Computed values

Calculations on Al4BP5 in No. 160 with DFT-HSE06 yield a calculated band gap of 1.88 eV.